First-principles data

compound; space group; system; theory; remark; substitution energy [eV]
ordered Sc₃In₀.₅Ga₀.₅; P4/mmm; niobium incorporated on the scandium sublattice (next to 4 In and 8 Sc), 1 out of 24; r2SCAN; -; 0.6
ScNi₅Al₄; P4/mmm; manganese incorporated on the nickel sublattice (14-fold site), 1 out of 20; HSE06; -; 2.3
MgIn2Po4; I-4; Na substituting for Mg, 1 in 5; PET-MAD-S 1.6 (machine-learned potential); -; 0.6
hexagonal-diamond Ge; P63/mmc; Ru substituting for Ge, 1 in 48; LDA; doubtful: it includes the strain energy of another functional's geometry; 1.4
Ca₂LaTaO₆; R-3; zirconium incorporated on the tantalum sublattice, 1 out of 7; MS-B86bl; doubtful: it includes the strain energy of another functional's geometry; 1.3
YGaAl₂N₄; Pm; lead incorporated on the gallium sublattice, 1 out of 4; PBEsol; -; 3.8
hexagonal PtSn; -; arsenic incorporated on the tin sublattice, 1 out of 24; LDA; doubtful: it includes the strain energy of another functional's geometry; 0.9
Rh2PtCuAl8; C222; Pd substituting for Cu, 1 in 4; LDA; doubtful: it includes the strain energy of another functional's geometry; -1.2